DFT results

Crystal; Space group; System; Theory; Remark; Result
monoclinic HfO₂; P2₁/c, #14; N(O)–F(O) complex, charge +1, spin 1/2, on the O site with 3 Hf at a mean 2.08 Å and the O site with 3 Hf at a mean 2.08 Å, about C1 symmetry, nucleus: O with 3 Hf at 2.03 to 2.15 Å, 2.72 Å from the atom with the most spin; r2SCAN on HSE06 geometries; this charge is never the stable one; "¹⁷O NQCC 0.89 MHz; Voronoi spin population of the atom 0.049 electrons"
alpha-quartz SiO₂; P3₂21, #154; V(O)–Mg(Si) complex, charge +1, spin 1/2, about C1 symmetry, nucleus: O with 2 Si at 1.59 to 1.61 Å, 2.56 Å from the atom with the most spin; r2SCAN on HSE06 geometries; HSE06, which gave the structure, may spread the hole too far; "¹⁷O NQCC -4.66 MHz; Voronoi spin population of the atom 0.039 electrons"
InGaZnO4; P2/m; vacancy of Zn, Ga and Zn ordered in rows, charge -1, spin 1/2, about Cs symmetry, nucleus: O with 3 In at 2.20 to 2.21 Å, with the most spin; r2SCAN on HSE06 geometries; this charge is never the stable one; "¹⁷O NQCC -9.51 MHz; Voronoi spin population of the atom 0.649 electrons"
ZnO; -; V(O)–N(O) complex, charge 0, spin 1/2, about Cs symmetry, nucleus: O with 4 Zn at 1.94 to 1.99 Å, 1.94 Å from the atom with the most spin, mean of 2 alike, the lower in isotropic coupling's size of 2 such; r2SCAN on HSE06 geometries; this charge is never the stable one; "¹⁷O NQCC -0.89 MHz; Voronoi spin population of the atom 0.022 electrons"
monoclinic ZrO₂; P2₁/c, #14; Mg(Zr), charge -1, spin 1/2, about C1 symmetry, nucleus: O with 3 Zr at 2.05 to 2.20 Å, 2.71 Å from the atom with the most spin; r2SCAN on HSE06 geometries; "this charge is never the stable one; the sign means little, as η is near 1"; ¹⁷O NQCC -1.37 MHz